We ran optB88-vdW//rev-vdW-DF2 on N2* → 2 N* on CN-precovered Mo(110) (5.3 CN/nm²) (1.12 nm² cell) (remark: the same calculation in rev-vdW-DF2 missed its lab check on clean surfaces' barriers; the layer rearranges into a higher form than its reference, and a lower one may exist; any barrier to entering the layer is left out) and found that its energy of the transition state relative to the gas-phase reactant is 0.14 eV.